First-principles data

Crystal	Symmetry	Theory	Remark	Theoretical minimum direct band gap [eV]
AgScTe2	P-4m2	WC	-	1.616
MgCu2SnSeTe3	Cm	PBEsol	doubtful: the gap is so narrow that the bands may be crossed or inverted	0.091
tetragonal InB$_4$PSb$_4$	#82	Hartree-Fock	-	6.605
monoclinic KSbS	#11	rSCAN	-	0.711